Compound, System, Theory, Remark, Change in adsorption energy from the clean surface (positive if weaker) [eV]
SiH3SiH2 on Cl-precovered Ru(0001) (5.9 Cl/nm²), slab cell with a surface area of 1.02 nm², RPBE//rev-vdW-DF2, the same calculation in rev-vdW-DF2 missed its lab check on clean surfaces; an adsorbate has partly split; an adsorbed state may be short-lived, 1.99